bare Cu(111) versus amorphous SiO2 with 4.1 OH per nm², initial uptake of trimethylaluminium after the inhibitor (dimethylamino)trimethylsilane (100 Pa; a layer with a one-molecule gap in each cell wherever it stays), precursor at 10 Pa by transition-state theory on optB88-vdW//r²SCAN+rVV10 (no better than guessing on published processes) (remark: r2SCAN+rVV10 missed its lab check on sticking probabilities; first steps on ideal surfaces, not a film's selectivity; one patch of a glass that a learned potential made; the limits are for a further step that takes 1 s or no time; the slab has a lower form; this approach missed its lab check on selectivity; uptake on Cu(111) may be too high; uptake on SiO2 is rough) -> lower limit of log10 of the uptake rate on Cu(111) over that on SiO2 (150 °C) -6.1, lower limit of log10 of the uptake rate on Cu(111) over that on SiO2 (250 °C) -4.7, upper limit of log10 of the uptake rate on Cu(111) over that on SiO2 (150 °C) 2.5, upper limit of log10 of the uptake rate on Cu(111) over that on SiO2 (250 °C) 3.1